DFT results

crystal & symmetry & case & functional & result \\
\hline
Zn2SeTe & P3m1 & - & SevenNet-l3i5 (machine-learned potential) & lowest optical phonon at the zone centre (negative if imaginary) 46.93 cm⁻¹ \\
HfMnZn & Ama2 & in the TaMnZn lattice & r²SCAN & density of states within about 0.4 eV of the Fermi level 0.791 states/eV per atom \\
Mg3SSe2 & Imm2 & - & DFT-LDA & transverse speed of sound in a polycrystal 2.437 km/s; elastic Debye temperature 280.1 K \\
Ga2NAs & R3m & - & PBE+D3(BJ) & formation energy -0.08 eV/atom \\
BaSc2SnO6 & R32 & pressure: 12 GPa & rigid-ion Morse (force field) & volume 12.3 Å³/atom \\
Cd7Si & P4/mmm & - & GGA-PBEsol & formation energy 0.13 eV/atom \\
L12 Pt3Ga & Pm-3m & +3% uniaxial strain parallel to [001] & PBEsol+SOC & density of states within about 0.2 eV of the Fermi level 0.649 states/eV per atom; mean Fermi velocity 3.196 10⁵ m/s \\
AgInAu2Sn & P3m1 & biaxially strained by +1.2% in the (10-10) plane & GGA-PBE & density of states within about 0.2 eV of the Fermi level 0.357 states/eV per atom; mean in-plane stress, positive in tension 0.390 GPa \\